Calculated properties

With r²SCAN, we obtain for an O atom (bonded to 2 In, 1 Ga and 1 Zn; 2.97 Å from the defect) at interstitial H (charge -1; as H on metal; nearest metals Zn at 1.7 Å, Zn at 1.8 Å, In at 3.1 Å, In at 3.4 Å and Zn at 3.7 Å) in low-density amorphous InGaZnO₄ (5.24 g/cm³) (remark: such values missed their lab check; a learned potential made the glass; the structure isn't a minimum in HSE06; usually not the lowest form at this charge; includes a lasting rearrangement of the glass) a quadrupole coupling C_Q of ¹⁷O of 2.84 MHz and a field-gradient asymmetry η of 0.56.